compound  symmetry  case  functional  remark  result
non-polar orthorhombic (Pbcn) Hf0.5Zr0.5O2 with Sn on 6.25% of the cation sites and uncompensated vacancies on 3.12% of the O sites  -  stress-free, one quasi-random Hf15Zr15Sn2O62 cell  DFT-PBEsol  not checked against measurements  pseudocubic short-axis length 4.968 Å; intermediate pseudocubic lattice constant 5.173 Å; longest pseudocubic axis 5.632 Å
reaction Ru(acac)2(CO)2* → Ru(acac)(CO)2* + acac* on Ru(0001) precovered with 1.3 acac per nm²  -  1.59 nm² cell, acac: acetylacetonate  optB88-vdW//rev-vdW-DF2  the same calculation in rev-vdW-DF2 missed its lab check on clean surfaces' barriers; the barrier may be too high, as the path starts above the reactants' lowest state; the saddle is mainly another motion than the bond's breaking  reaction barrier measured from the adsorbed reactant 1.10 eV
one Au atom on free-standing monolayer h-BN with a six-atom hole (one ring)  -  where it lands  r2SCAN+rVV10  this method missed its lab check  atom–sheet distance, measured from the sheet's mid-plane 0.00 Å
reaction Nb(CH$_{3}$)* → Nb* + CH$_{3}$* on Si-terminated NbSi$_{2}$(10-12)  -  -  harmonic transition-state theory on RPBE//rev-vdW-DF2  the saddle has no imaginary mode on a rigid slab; an earlier saddle may be higher; the saddle is mainly another motion than the bond's breaking  log10 of the rate constant of the forward reaction in s⁻¹ at 200 °C 4.2; log10 of the rate constant of the forward reaction in s⁻¹ at 300 °C 5.5; log10 of the rate constant of the forward reaction in s⁻¹ at 400 °C 6.4
the gas-phase dissociative ionization e⁻ + SnH2(AsH3) → SnH(AsH3)⁺ + H + 2 e⁻  -  -  CCSD(T)//ωB97X-D3(BJ)  not checked against measurements  reaction threshold energy from thermochemistry at 0 K 9.11 eV
amorphous InGaZnO$_{4}$ cooled from the melt at 3 K/ps  -  Ga atom (neighbours O at 1.79, 1.84, 1.87 and 1.89 Å; nearest metal Zn at 2.90 Å; 4.47 Å from the defect) at an O vacancy (charge +1; the missing O was bonded to 1 Ga and 2 Zn; nearest metals Ga at 1.8 Å, Zn at 2.1 Å, Zn at 2.1 Å, Zn at 3.2 Å and Zn at 3.5 Å)  HSE06 on r2SCAN geometries  not checked against measurements; a learned potential made the glass; this method's Ga and In couplings were 30 to 70% too small in two measured radicals; the isotropic part lacks core polarization; this form is never the stable one in HSE06  isotropic ⁶⁹Ga hyperfine interaction A$_{iso}$ 62.7 MHz; smallest-magnitude principal component of the ⁶⁹Ga HFC tensor 59.5 MHz; intermediate-magnitude principal component of the gallium-69 hyperfine interaction 59.7 MHz; gallium-69 principal hyperfine parameter A of largest magnitude 69.1 MHz
TiN (100), bare  -  reaction Ru(chd)(CO)3 → Ru(chd)(CO)2* + CO* (Ru(chd)(CO)3 = tricarbonyl(1,3-cyclohexadiene)ruthenium) at a full inhibitor layer of butanal (bound by butanal → C4H7O* + ½ H2; 5.6 per nm²), less one molecule per cell,, A = 1.78 nm² per cell  rev-vdW-DF2//r2SCAN+rVV10  not checked against measurements; its electronic state is in doubt  activation barrier from the adsorbed state 2.15 eV
CH$_{3}$C(C)CH$_{3}$* + O* → CH$_{3}$C(C)CH$_{2}$* + OH* on W(110)  -  -  RPBE//rev-vdW-DF2  -  reaction barrier referenced to the separately adsorbed reactants 1.29 eV
gaseous GaH(NH3)  -  name: amminehydridogallium  ωB97M-V without VV10//ωB97X-D3(BJ)  -  μ$_{tot}$ 3.94 D
amorphous gallium zinc oxide (1:2 Ga:Zn) with one O replaced by F  -  O site originally coordinated by Ga (1.89 Å) and three Zn (1.96, 2.01 and 2.02 Å)  DFT (r2SCAN)  a learned potential made the glass; not checked against measurements; one site in one model; in a larger cell the conduction band may take its electrons; the ion has left its site, so it's more like an interstitial near a neutral vacancy  transition level (+/-) below E$_{c}$ -0.72 eV
a Ge dangling bond (backed by three Si) near the interface of SiO2 on relaxed Si0.75Ge0.25(001)  -  0.5 Å into the Si0.75Ge0.25 from interface 2, total charge 0, reaction: Ge• + H2 → Ge-H + H  hybrid DFT (HSE06)  one path at one site in one model; the end is hardly a minimum; this method missed its lab check  E$_{a}$,rev 0.01 eV; energy of reaction (final minus initial state) 1.40 eV
α-cristobalite SiO2(101) with 4.9 single silanols per nm²  -  band of the bend of OH bonded to Si (mixed with the Si-O stretch of OH bonded to Si; 3 modes per cell) at the reacting site after the step O-H* + HfBr4 → O-HfBr3* + HBr, 1.6 nm² cell  DFT-PBEsol  not checked against measurements; the product may have lower forms; less sure, as it couples to atoms that were held  integrated IR absorption intensity per cell, polarised along the surface normal 95 km/mol
amorphous Si3N4 with 4.3 NH2 and 4.3 NH per nm²  -  reaction N-H* + Hf(NMe2)4 → N-Hf(NMe2)3* + HNMe2 (Hf(NMe2)4 = tetrakis(dimethylamido)hafnium) at a full inhibitor layer of dichlorodimethylsilane (bound by SiMe2Cl2 + H* → SiC2H6Cl* + HCl; 2.6 per nm²), less one molecule per cell,, 1.16 nm² cell  ωB97M-V//r2SCAN+rVV10  not checked against measurements; its edge-sharing tetrahedra may be unusually reactive; one patch of a glass that a learned potential made; the slab has a lower form  E$_{TS}$ − E(separated reactants) -0.07 eV; activation barrier from the adsorbed state 0.95 eV; ΔE‡ shift of the TS level by the inhibitor (inhibited − uninhibited, best site on each) 0.92 eV; reaction energy before product desorption, relative to the separated reactants -1.30 eV; ΔE, separated reactants → separated products -0.83 eV
Ca3AuN  Pm-3m  r2SCAN structure  LAK  -  ρ₀λ figure of merit in the constant-mean-free-path approximation 19.9 ×10⁻¹⁶ Ω m²
isolated Al⁰–Pd⁰ atom pair  -  lowest state found, φ defined by V(r) = (Z_1Z_2e²/4πε_0r)φ(r)  scalar-relativistic r2SCAN  not checked against measurements  interatomic screening function at 0.2 Å separation 0.250; interatomic screening function at 0.25 Å separation 0.192; interatomic screening function at 0.3 Å separation 0.151; interatomic screening function at 0.35 Å separation 0.123; interatomic screening function at 0.4 Å separation 0.100; interatomic screening function at 0.45 Å separation 0.0810
gas-phase ligand-exchange reaction In(CH$_{3}$)$_{3}$ + SiH$_{3}$N(CH$_{3}$)$_{2}$ → In(N(CH$_{3}$)$_{2}$)(CH$_{3}$)$_{2}$ + SiH$_{3}$CH$_{3}$  -  -  CCSD(T)//ωB97X-D3(BJ)  not checked against measurements  reaction enthalpy ΔH$_{r}$ (298 K) -1.2 kJ/mol
alpha-aluminium oxide  R-3c  Gd atom occupying an Al lattice site (Gd$_{Al}$)  DD-RSH-CAM  -  shortest Gd–O bond length, q = -2 2.13 Å; off-center displacement of Gd (charge state -2) 0.27 Å
hydroxylated monoclinic ZrO2(-111), with 4.5 bridging OH per nm²  -  surface Zr atom (bonded to 6 O, and to N of the adsorbate; 1.2 Å below the adsorbate-free surface's top heavy atom) beside the adsorbed product of the step O-Zr(NEtMe)3* + H2O → O-Zr(NEtMe)2(OH)* + HNEtMe (earlier: Zr(NEtMe)4 binds at O-H and loses NEtMe as HNEtMe), coverage 0.75 per nm²  r2SCAN ΔSCF on r2SCAN+rVV10 geometries  its lab check passed, but had no case like this; the product may have lower forms; less sure for a transition metal in a compound  Zr 3d5/2 chemical shift referenced to the substrate's own Zr 3d5/2 line 0.17 eV; Zr 3d5/2 initial-state shift vs. the substrate line 0.20 eV; ΔBE_final(Zr 3d5/2) vs. substrate peak -0.03 eV
the gas-phase dissociation ZnH(NEt2) → ZnH + NEt2  -  -  PBE0-D3(BJ)//ωB97X-D3(BJ)  not checked against measurements  bond dissociation energy D_0 2.89 eV
gaseous Zn(OH)(iPr-amd)  -  name: (N,N'-diisopropylacetamidinato)(hydroxo)zinc  ωB97M-V//ωB97X-D3(BJ)  -  N 2p component of the MO emptied upon vertical ionization 86 %; C 2p component of the MO emptied upon vertical ionization 7 %; root-mean-square orbital radius r$_{rms}$ of the electron removed by vertical ionization 1.9 Å
amorphous Ti$_{20}$Si$_{80}$ (a-Ti$_{20}$Si$_{80}$)  -  amorphized by a melt-quench cycle  r2SCAN on PBEsol geometries  a learned potential made the glass  DOS at the Fermi level 0.39 states/(eV atom)
unimolecular decomposition of SiHFClI(g) to SiHFCl(g) and I(g)  -  -  PBE0-D3(BJ)//ωB97X-D3(BJ)  not checked against measurements  bond dissociation energy D_0 3.22 eV
gas-phase ligand exchange Cu(hfac)(vtms) + AlH3 → CuH(vtms) + AlH2(hfac)  -  hfac: hexafluoroacetylacetonate, vtms: vinyltrimethylsilane, SiC5H12  ωB97M-V//ωB97X-D3(BJ)  -  κ$_{Eck}$ at 100 °C for the highest-lying TS 1; κ$_{Eck}$ at 200 °C for the highest-lying TS 1; κ$_{Eck}$ at 300 °C for the highest-lying TS 1; κ$_{Eck}$ at 400 °C for the highest-lying TS 1
c-elemental silicon  -  Bi–C defect pair (Bi$_{Si}$–C$_{i}$), charge +1, atom: Bi with 4 Si at 2.64 to 2.76 Å, part of the defect  HSE06 ΔSCF on r2SCAN geometries  such values missed their lab check, which had only other elements; one k-point can split like atoms by about 0.3 eV; the frozen core may make Bi's shifts too large  Bi 4f binding energy minus that of bismuth substituting for silicon in charge state +1 -0.06 eV
isolated Y⁰–Xe⁰ atom pair  -  head-on approach along the lowest potential curve found, at the stated c.m. energy  scalar-relativistic MP2  not checked against measurements  distance of closest approach r$_{0}$ at E = 3000 eV 0.501 Å
the gas-phase reaction WOBr4 + H2 → W(O)HBr3 + HBr  -  -  ωB97M-V//PBE0-D3(BJ)  not checked against measurements  enthalpy of activation at 298 K (one step, relative to separated reactants) 109.2 kJ/mol; activation Gibbs energy ΔG‡ at 298 K and 1 bar for a single step, with separated reactants as the zero of energy 144 kJ/mol; activation Gibbs energy ΔG‡ at 500 K and 1 bar for a single step, with separated reactants as the zero of energy 169 kJ/mol; activation Gibbs energy ΔG‡ at 700 K and 1 bar for a single step, with separated reactants as the zero of energy 195 kJ/mol
h-boron nitride  -  Cl atom occupying a N lattice site (Cl$_{N}$)  G0W0@r2SCAN + r2SCAN+rVV10 relaxation energies  a charge may not be stable; the host's gap may be too narrow; not converged with the cell's size; not checked against measurements  donor level (+/0) above E$_{v}$ 2.32 eV
the first transition state in the aqueous cleavage of the Si-N bond of Si(SiH3)(NH2)2-NHSiH3 (a cluster model of silicon-rich nitride) by water (helped by H3PO4)  -  3 further explicit waters, etchant at 1 mol/L, associative path; at this point: Si-O forms  ωB97M-V/SMD//B3LYP-D4  -  Si–N(leaving group) Wiberg bond index 0.76; IAO charge on the central Si atom 1.33 e; IAO atomic charge on the departing N atom -1.16 e; WBI(Si–O, forming) 0.12
1H-WSe$_{2}$ monolayer, free-standing, with one top-side Se point vacancy and one Mn atom  -  at the energy maximum along the penetration reaction coordinate  r2SCAN+rVV10  -  deformation energy of the sheet 3.66 eV
zinc blende GaN with Mg on 12.5% of the cation sites and Si on 12.5% of the cation sites  -  stress-free, one quasi-random Ga36Mg6Si6N48 cell  DFT (LDA)  not checked against measurements  unit-cell dimension a 4.437 Å
the gas-phase reaction Zr(OMe)3(OiPr) → Zr(OH)(OMe)3 + propene  -  -  transition-state theory on ωB97M-V//PBE0-D3(BJ)  not checked against measurements  log10(k∞/s⁻¹) at 200 °C -16.3; log10(k∞/s⁻¹) at 300 °C -11.1; log10(k∞/s⁻¹) at 400 °C -7.3
gas-phase dissociative electron attachment e⁻ + CuCp(C2H4) → Cu(C2H4) + Cp⁻  -  -  ωB97M-V//ωB97X-D3(BJ)  not checked against measurements  reaction threshold energy from thermochemistry at 0 K 2.00 eV